DFT results

With DFT-r2SCAN, we obtain for Ca4ZnIn (C2/c, No. 15) an EFG tensor eigenvalue V_zz for Zn of 1.95 ×10²¹ V/m², an EFG asymmetry parameter η at the Zn site of 0.54, an abs(C_Q) for Zn of 5.77 MHz, a position of the highest-frequency peak in the zinc NQR spectrum of 1.64 MHz, an EFG tensor eigenvalue V_zz for In of 6.57 ×10²¹ V/m² and an EFG asymmetry parameter η at the In site of 0.91.

With DFT-r2SCAN, we obtain for Co2IrGa3 (P4/mmm, No. 123) a magnitude of the spin contribution to the cobalt magnetic moment in the presence of SOC of 0.79 Bohr magnetons.

Calculations on Y2Co2SnC (Immm) with DFT-r2SCAN yield a PDOS(E_F) of yttrium 4d orbitals per eV per atom of Y of 0.65, a PDOS(E_F) of cobalt 3d orbitals per eV per atom of Co of 0.75, a PDOS(E_F) of tin 5s orbitals per eV per atom of Sn of 0.010, a PDOS(E_F) of tin 5p orbitals per eV per atom of Sn of 0.43 and a PDOS(E_F) of carbon 2p orbitals per eV per atom of C of 0.20.

Calculations on Ba2Au2Al6Si3 (I4mm) with DFT-r2SCAN yield an Al–Si nearest-neighbor distance of 2.59 Å, an Au–Al nearest-neighbor distance of 2.59 Å, a Ba–Si nearest-neighbor distance of 3.36 Å and a Ba–Au nearest-neighbor distance of 3.40 Å.

With r2SCAN+rVV10, we obtain for Rb2CrSe3 (Cmcm) a ρλ along the worst axis of 187 ×10⁻¹⁶ Ω m² and a spin polarization of the current of 100 %.

Calculations on FePdAl2 (P4/mmm, No. 123) with DFT-r2SCAN yield an average Fe Bader charge of -2.04 e, an average Pd Bader charge of -1.56 e and an average Al Bader charge of 1.80 e.

With r2SCAN+rVV10, we obtain for C12H13B2N (P-1, No. 2) a CBM effective mass of 9.20 mₑ.

With DFT-r2SCAN, we obtain for Ir5Sn6Bi (I4mm, No. 107) a density of states at the Fermi energy of 0.14 per eV per atom.

With DFT-HSE06, we obtain for SrNb(BO3)2 (P-1, No. 2) a computed smallest direct band-gap energy E_g,dir of 2.06 eV.

With DFT-r2SCAN, we obtain for Ca2Pd6P (C2/m) a Pd–P nearest-neighbor distance of 2.31 Å and a Ca–Pd nearest-neighbor distance of 2.91 Å.

Calculations on SrSc2Mg9 (R-3m, No. 166) with DFT-r2SCAN yield a formation energy from the elements of 0.0 eV atom⁻¹.

Calculations on V5Sb(PO4)6 (P1, No. 1) with r2SCAN+U yield a magnetization M of 0.1 μB/atom.

Calculations on TlCe(CO3)2 (C2/c, No. 15) with r2SCAN+U yield a formation energy from the elements of -2.2 eV atom⁻¹.

Calculations on Ba3CeRu2O9 (P63/mmc) with DFT-r2SCAN yield a band-gap shift per unit pressure of -10.0 meV/GPa, a computed volume deformation potential of the band gap a_V of 1.26 eV, a computed a_V (lowest direct gap) of 1.05 eV, a d ln M/d ln V of 2.27 and a hydrostatic bulk modulus of 126 GPa.

Calculations on Ta4CuGe (I422) with DFT-r2SCAN yield a shear elastic modulus of 134 GPa, a Young's modulus of 333 GPa, a Poisson's ratio σ of 0.25, a crystallographic density D_x of 14.6 g/cc, a hydrostatic bulk modulus of 218 GPa and a universal anisotropy index A^U of 0.13.

Calculations on Mg3In8 (C2/m) with DFT-r2SCAN yield an In–In nearest-neighbor distance of 3.19 Å and a Mg–In nearest-neighbor distance of 3.21 Å.